{"formula": "pristine InP (110) facet", "case": "surface P atom (bonded to 3 In; level with the surface's top heavy atom; one of 6 alike)", "xc": "HSE06 ΔSCF on r2SCAN+rVV10 geometries", "core-level P 2p3/2 binding energy (from the vacuum level, calibrated to one measured line) [eV]": 133.17, "core-level P 2p3/2 binding-energy shift (relative to the substrate's own line) [eV]": -0.17}
{"formula": "uncovered (0001) face of ruthenium", "case": "P atom (bonded to 3 H, and to Ru of the surface) of intact adsorbed PH3, 0.99 nm⁻² coverage", "xc": "r2SCAN ΔSCF on r2SCAN+rVV10 geometries", "remark": "its lab check passed, but had no case like this; at best metastable, as a reacted form is lower", "core-level P 2p3/2 binding energy (from the Fermi level, calibrated to one measured line) [eV]": 130.65}
{"formula": "clean C54-TiSi2(001) slab", "case": "P atom (in PH2; bonded to 2 H, and to Si and Ti of the surface) of reacted PH3 (split into PH2 (on Si and Ti) and H (on Si and Ti)), 0.64 nm⁻² coverage", "xc": "RPBE ΔSCF on r2SCAN+rVV10 geometries", "remark": "its lab check passed, but had no case like this; the thin slab distorts; the surface is metastable, as it has a lower form; other products may be lower", "core-level P 2p3/2 binding energy (from the Fermi level, calibrated to one measured line) [eV]": 129.81}